DFT results

DFT (PBEsol) run on In5GaS8 [I-4], at 4 GPa finished: lowest zone-center optical phonon frequency (negative if imaginary) = -75.57 cm⁻¹
PET-OMat-S (machine-learned potential) run on MoWHfTa [F4̄3m] finished: volume = 17.6 A^3/atom